According to HSE06, Fe2GeO5 in P-1 has a volume of 11.1 Å³/atom.
According to r²SCAN, trigonal GaN₂Zn in P3m1, #156 has a volume of 12.2 Å³/atom.
At the r²SCAN level, rhombohedral Co₃Rh₅ in R3̄m, #166 shows a volume of 12.9 Å³/atom.
According to r²SCAN, CaPd5C3 in P4/mmm has a volume of 14.8 Å³/atom.
According to r²SCAN, Bi2MnO6 in P312 has a volume of 13.2 Å³/atom.
According to r2SCAN+rVV10, trigonal AlFeSb in P3m1, #156 has a volume of 21.6 Å³/atom.
According to r2SCAN+rVV10, monoclinic AuSe₃V in C2/m, #12 has a volume of 22.7 Å³/atom.
At the r2SCAN+U level, orthorhombic Li₃Mg₂Ni₂O₈Ru in Cmm2, #35 shows a volume of 9.0 Å³/atom.